Calculated properties

1. tetragonal CaFr2Br2Cl2 in I4/mmm, no. 139: r²SCAN+rVV10 average Bader charge of Fr 0.86 e, average Bader charge of Ca 1.58 e, average Bader charge of Br -0.82 e, average Bader charge of Cl -0.83 e